With DFT (PBEsol), we obtain for the (101) surface of BMg2Pd2Pt4 (space group #139) (4.6 Å film) a workfunction of 5.32 eV. Calculations on the (10-10) surface of Ir2Mg (space group #194) (13.4 Å film) with r2SCAN meta-GGA yield a workfunction of 4.19 eV. With r2SCAN meta-GGA, we obtain for the (001) surface of Pt8Te (space group #139) (4.0 Å film) a workfunction of 5.37 eV. With HSE12, we obtain for the (110) surface of Ga3PdSc4 (space group #123) (9.4 Å film) (remark: doubtful: the k-mesh, or the interpolation on it, may be too coarse) a workfunction of 3.90 eV.